Computed values

Formula, Symmetry, Method, Result
BaGdAgSe2S, Cmcm, r2SCAN+rVV10, hole mass (along a) 0.45 m_e; hole mass (along b) 0.93 m_e; hole mass (along c) 1.5 m_e
Ca3EuBi2O, I4mm, r2SCAN+rVV10, hole mass (in the ab plane) 9.1 m_e
Mn2ScInO6, R3, r2SCAN+U, hole mass (in the ab plane) 1.1 m_e; hole mass (along c) 1.5 m_e
YScIn2O6, R3, DFT (r2SCAN), hole mass (in the ab plane) 3.1 m_e; hole mass (along c) 4.0 m_e
SrAl2GeO6, C2/c, DFT (r2SCAN), hole mass (at 15° from the normal to the bc plane) 1.9 m_e; hole mass (along b) 2.1 m_e; hole mass (at 15° from c) 3.8 m_e
CaZnO2, Pnma, DFT (r2SCAN), hole mass (along a) 0.67 m_e; hole mass (along c) 3.0 m_e; hole mass (along b) 18 m_e
CaP3O9, C222_1, DFT (r2SCAN), hole mass (along a) 8.8 m_e; hole mass (along c) 8.9 m_e; hole mass (along b) 11 m_e
ScGa(BO3)2, R-3, DFT (r2SCAN), hole mass (in the ab plane) 2.0 m_e; hole mass (along c) 4.0 m_e